{"compound": "ZrNbMn4", "space_group": "F-43m, cubic", "system": "spins tetrahedral", "method": "rev-vdW-DF2", "net moment [μB/atom]": 0.00}
{"compound": "Mn3Cd11", "space_group": "C2/m, monoclinic", "method": "MS-PBEl", "net moment [μB/atom]": 0.83}
{"compound": "Ni3In", "space_group": "P63/mmc", "system": "spins ferromagnetic", "method": "OFR2", "net moment [μB/atom]": 0.16}
{"compound": "ZnMnSi", "space_group": "P4/nmm, tetragonal", "method": "r²SCAN", "remark": "not the ground state", "net moment [μB/atom]": 0.72}
{"compound": "InMnRh2", "space_group": "P4/mmm, tetragonal", "method": "WC", "net moment [μB/atom]": 1.06}
{"compound": "UIn", "space_group": "P4/mmm, tetragonal", "method": "HSE06", "remark": "doubtful: it relaxed to a cell whose proportions differ from the given one's by over 8%", "net moment [μB/atom]": 1.58}
{"compound": "Mg4CoCu3", "space_group": "P4/mmm", "method": "r²SCAN", "net moment [μB/atom]": 0.15}
{"compound": "Fe6InGe", "space_group": "P4/mmm", "system": "+3% shear strain between [110] and [001]", "method": "r²SCAN", "net moment [μB/atom]": 1.86}
{"compound": "VFeCoNi", "space_group": "Pmmm", "system": "on the lattice of VFeCoAg", "method": "r²SCAN", "remark": "doubtful: it relaxed to a cell whose proportions differ from the given one's by over 8%", "net moment [μB/atom]": 0.46}
{"compound": "YbFeIn5", "space_group": "P4/mmm, tetragonal", "method": "r²SCAN", "remark": "not the ground state; 4f moments left out", "net moment [μB/atom]": 0.33}
{"compound": "CrPd3", "space_group": "I4/mmm", "method": "rMS-RPBEl", "net moment [μB/atom]": 0.80}
{"compound": "Nb2V2S5Se3", "space_group": "P3m1, trigonal", "system": "at 3 GPa", "method": "rev-vdW-DF2", "net moment [μB/atom]": 0.09}